Computed values

1. orthorhombic Ti<sub>2</sub>O<sub>3</sub> (dititanium trioxide) (Immm), bands: r2scan, kelvin: 600: r²SCAN+DMFT on the frontier bands at 600 K instantaneous on-site magnetic moment along a single axis from dynamical mean-field theory applied to the frontier bands 0.98 μ_B
2. monoclinic VO<sub>2</sub> (vanadium(IV) oxide) (P2<sub>1</sub>/c), u: 3.6, j: 0.47, bands: r2scan, kelvin: 600: r²SCAN+DMFT on the frontier bands at 600 K with U = 3.6 eV and J = 0.47 eV instantaneous on-site magnetic moment along a single axis from dynamical mean-field theory applied to the frontier bands 1 μ_B
3. orthorhombic Gd<sub>2</sub>RuO<sub>5</sub> (Pnma), bands: pbesol, kelvin: 600: PBEsol+DMFT on the frontier bands at 600 K instantaneous on-site magnetic moment along a single axis from dynamical mean-field theory applied to the frontier bands 2.16 μ_B
4. tetragonal Ba<sub>2</sub>ZrMoO<sub>6</sub> (I4/mmm), u: 2.7, j: 0.32, bands: r2scan, kelvin: 600: r²SCAN+DMFT on the frontier bands at 600 K with U = 2.7 eV and J = 0.32 eV instantaneous on-site magnetic moment along a single axis from dynamical mean-field theory applied to the frontier bands 1.97 μ_B
5. MgTi3O6 (Ia-3), bands: r2scan, kelvin: 600: r²SCAN+DMFT on the frontier bands at 600 K instantaneous on-site magnetic moment along a single axis from dynamical mean-field theory applied to the frontier bands 0.81 μ_B
6. orthorhombic AcTiO<sub>3</sub> (Pnma), u: 3.7, j: 0.41, bands: r2scan, kelvin: 600: r²SCAN+DMFT on the frontier bands at 600 K with U = 3.7 eV and J = 0.41 eV instantaneous on-site magnetic moment along a single axis from dynamical mean-field theory applied to the frontier bands 1 μ_B
7. monoclinic La<sub>2</sub>MgMoO<sub>6</sub> (P2<sub>1</sub>/c), bands: r2scan, kelvin: 600: r²SCAN+DMFT on the frontier bands at 600 K instantaneous on-site magnetic moment along a single axis from dynamical mean-field theory applied to the frontier bands 1.99 μ_B
8. rhombohedral MgNbO<sub>3</sub> (R3c), bands: r2scan, kelvin: 600: r²SCAN+DMFT on the frontier bands at 600 K instantaneous on-site magnetic moment along a single axis from dynamical mean-field theory applied to the frontier bands 1 μ_B
9. CaMoO3 (Pnma), u: 3.7, j: 0.37, bands: r2scan, kelvin: 600: r²SCAN+DMFT on the frontier bands at 600 K with U = 3.7 eV and J = 0.37 eV instantaneous on-site magnetic moment along a single axis from dynamical mean-field theory applied to the frontier bands 1.83 μ_B
10. NaBiTc2O6 (R32), bands: r2scan, kelvin: 600: r²SCAN+DMFT on the frontier bands at 600 K instantaneous on-site magnetic moment along a single axis from dynamical mean-field theory applied to the frontier bands 2.87 μ_B
11. monoclinic Ca<sub>2</sub>TaVO<sub>6</sub> (P2<sub>1</sub>/c), bands: r2scan, kelvin: 600: r²SCAN+DMFT on the frontier bands at 600 K instantaneous on-site magnetic moment along a single axis from dynamical mean-field theory applied to the frontier bands 2 μ_B
12. LiMnSBr (Pmn21), bands: r2scan, kelvin: 600: r²SCAN+DMFT on the frontier bands at 600 K instantaneous on-site magnetic moment along a single axis from dynamical mean-field theory applied to the frontier bands 4.97 μ_B
13. Ruddlesden-Popper Sr<sub>3</sub>Mo<sub>2</sub>O<sub>7</sub>: r²SCAN+DMFT on the frontier bands at 600 K instantaneous on-site magnetic moment along a single axis from dynamical mean-field theory applied to the frontier bands 1.56 μ_B
14. rhombohedral NaTiSe<sub>2</sub> (R-3m), bands: r2scan, kelvin: 600: r²SCAN+DMFT on the frontier bands at 600 K instantaneous on-site magnetic moment along a single axis from dynamical mean-field theory applied to the frontier bands 1.02 μ_B
15. tetragonal MgV<sub>2</sub>O<sub>4</sub> (I4<sub>1</sub>/a), bands: r2scan, kelvin: 600: r²SCAN+DMFT on the frontier bands at 600 K instantaneous on-site magnetic moment along a single axis from dynamical mean-field theory applied to the frontier bands 1.99 μ_B